formula	case	method	remark	result
amorphous InGaZnO4 of low density (4.75 g/cm³)	O atom (bonded to 1 In and 2 Ga; 3.34 Å from the defect) at an O vacancy (charge 0; the missing O was bonded to 1 In, 1 Ga and 2 Zn; nearest metals Zn at 2.1 Å, Ga at 2.2 Å, In at 2.3 Å, Zn at 2.4 Å and Zn at 3.0 Å)	LAK on r²SCAN geometries	such values missed their lab check; a learned potential made the glass	quadrupole coupling C_Q of ¹⁷O 5.78 MHz
amorphous indium-gallium oxide (2:1 In:Ga)	O atom (bonded to 3 In and 1 Ga at 1.88 to 2.35 Å) (the higher in coupling of 2 such), defect-free quenched configuration #2	HSE06 on r²SCAN geometries	such values missed their lab check; a learned potential made the glass	quadrupole coupling C_Q of ¹⁷O 3.44 MHz
amorphous InGaZnO_x (In/Ga/Zn molar ratio 1/1/2)	O atom (bonded to 1 In and 3 Zn; to 1 In and 2 Zn without the defect; 3.19 Å from the defect) at interstitial H (charge -1; as a hydroxyl; nearest metals Zn at 2.3 Å, Zn at 2.5 Å, Zn at 2.6 Å, In at 2.9 Å and Zn at 2.9 Å)	r2SCAN	such values missed their lab check; a learned potential made the glass; it may ionize in a larger cell; metals trap two of the electrons, and in HSE06 such forms are almost never as stable as charge +1; includes a lasting rearrangement of the glass	quadrupole coupling C_Q of ¹⁷O -3.32 MHz; field-gradient asymmetry η 0.86
amorphous InGaZnO_x (In/Ga/Zn molar ratio 5/1/6)	O atom (bonded to 2 In and 2 Zn; 3.16 Å from the defect) at an O vacancy holding one H (charge +1; as H on metal; the missing O was bonded to 1 In and 3 Zn; nearest metals Zn at 1.8 Å, In at 2.1 Å, Zn at 2.4 Å, Zn at 2.4 Å and In at 3.6 Å)	HSE06 on r²SCAN geometries	such values missed their lab check; a learned potential made the glass	quadrupole coupling C_Q of ¹⁷O 2.25 MHz
amorphous InGaZnO_x (In/Ga/Zn molar ratio 2/1/3)	O atom (bonded to 4 In; 3.80 Å from the defect) at an O vacancy (charge +2; the missing O was bonded to 2 In and 1 Zn; nearest metals Zn at 2.1 Å, In at 2.2 Å, In at 2.3 Å, In at 3.3 Å and Zn at 3.5 Å)	HSE06 on r²SCAN geometries	such values missed their lab check; a learned potential made the glass	quadrupole coupling C_Q of ¹⁷O -1.63 MHz
amorphous InGaZnO_x (In/Ga/Zn molar ratio 10/1/1)	O atom (bonded to 4 In; 3.74 Å from the defect) at interstitial H (charge -1; as a hydroxyl; nearest metals In at 2.6 Å, Ga at 2.6 Å, Ga at 2.8 Å, In at 2.8 Å and In at 3.1 Å)	LAK on r²SCAN geometries	such values missed their lab check; a learned potential made the glass; it may ionize in a larger cell; metals trap two of the electrons, and in HSE06 such forms are almost never as stable as charge +1; includes a lasting rearrangement of the glass; the sign means little, as η is near 1	quadrupole coupling C_Q of ¹⁷O 1.49 MHz
amorphous In-Ga oxide (In:Ga = 3:1)	O atom (bonded to 2 In and 1 Ga; 3.39 Å from the defect) at an O vacancy holding one H (charge +1; as H on metal; the missing O was bonded to 2 In and 1 Ga; nearest metals Ga at 1.8 Å, In at 2.6 Å, In at 2.6 Å, Ga at 2.9 Å and In at 3.6 Å)	r2SCAN	such values missed their lab check; a learned potential made the glass	quadrupole coupling C_Q of ¹⁷O 4.56 MHz; field-gradient asymmetry η 0.02
glassy In₂O₃	O atom (bonded to 4 In at 2.15 to 2.19 Å), defect-free quenched configuration #1	HSE06 on r²SCAN geometries	such values missed their lab check; a learned potential made the glass	quadrupole coupling C_Q of ¹⁷O 2.38 MHz
amorphous InGaZnO_x (In/Ga/Zn molar ratio 4/2/3)	O atom (bonded to 2 In and 1 Ga at 1.87 to 2.19 Å), defect-free quenched configuration #1	r²SCAN with semicore states	such values missed their lab check; a learned potential made the glass	quadrupole coupling C_Q of ¹⁷O 4.44 MHz
amorphous InGaZnO_x (In/Ga/Zn molar ratio 1/3/2)	O atom (bonded to 2 In and 1 Ga; 3.47 Å from the defect) at interstitial H (charge +1; as a hydroxyl; nearest metals Ga at 2.4 Å, Ga at 2.5 Å, Ga at 2.5 Å, Ga at 2.7 Å and In at 3.2 Å)	r2SCAN	such values missed their lab check; a learned potential made the glass	quadrupole coupling C_Q of ¹⁷O 4.13 MHz; field-gradient asymmetry η 0.39
amorphous indium-gallium oxide (1:1 In:Ga)	O atom (bonded to 1 In and 2 Ga; 1.61 Å from the defect) at interstitial H (charge -1; as a hydroxyl; nearest metals Ga at 2.4 Å, Ga at 2.5 Å, Ga at 2.5 Å, Ga at 2.8 Å and In at 2.9 Å)	r2SCAN	such values missed their lab check; a learned potential made the glass; it may ionize in a larger cell; metals trap two of the electrons, and in HSE06 such forms are almost never as stable as charge +1; includes a lasting rearrangement of the glass	quadrupole coupling C_Q of ¹⁷O 4.02 MHz; field-gradient asymmetry η 0.59
amorphous InGaZnO_x (In/Ga/Zn molar ratio 3/1/2)	O atom (bonded to 2 In, 1 Ga and 1 Zn; 2.58 Å from the defect) at an O vacancy (charge 0; the missing O was bonded to 2 In, 1 Ga and 1 Zn; nearest metals In at 1.5 Å, In at 1.7 Å, Ga at 2.3 Å, Zn at 2.9 Å and Ga at 3.4 Å)	HSE06 on r²SCAN geometries	such values missed their lab check; a learned potential made the glass; includes a lasting rearrangement of the glass	quadrupole coupling C_Q of ¹⁷O -2.37 MHz
amorphous Ga2O3	O atom (bonded to 3 Ga; 3.07 Å from the defect) at interstitial H (charge -1; as H on metal; nearest metals Ga at 1.5 Å, Ga at 2.9 Å, Ga at 2.9 Å, Ga at 3.0 Å and Ga at 3.3 Å)	LAK on r²SCAN geometries	such values missed their lab check; a learned potential made the glass; usually not the lowest form at this charge	quadrupole coupling C_Q of ¹⁷O 3.88 MHz
amorphous InGaZnO_x (In/Ga/Zn molar ratio 2/1/1)	O atom (bonded to 3 In and 1 Zn at 1.97 to 2.34 Å), defect-free quenched configuration #3	r²SCAN with semicore states	such values missed their lab check; a learned potential made the glass	quadrupole coupling C_Q of ¹⁷O -2.03 MHz
amorphous InGaZnO_x (In/Ga/Zn molar ratio 1/3/6)	O atom (bonded to 1 In, 1 Ga and 1 Zn; to 1 In and 2 Ga without the defect; 3.18 Å from the defect) at an O vacancy holding one H (charge +1; as H on metal; the missing O was bonded to 2 In, 1 Ga and 1 Zn; nearest metals In at 1.8 Å, Zn at 2.2 Å, Ga at 2.2 Å, In at 2.5 Å and Zn at 3.4 Å)	HSE06 on r²SCAN geometries	such values missed their lab check; a learned potential made the glass; includes a lasting rearrangement of the glass	quadrupole coupling C_Q of ¹⁷O 3.84 MHz
amorphous indium-zinc oxide (1:2 In:Zn)	O atom (bonded to 1 In and 3 Zn; 3.41 Å from the defect) at interstitial H (charge +1; as a hydroxyl; nearest metals Zn at 2.4 Å, Zn at 2.6 Å, Zn at 2.6 Å, In at 2.7 Å and Zn at 2.8 Å)	LAK on r²SCAN geometries	such values missed their lab check; a learned potential made the glass	quadrupole coupling C_Q of ¹⁷O -1.31 MHz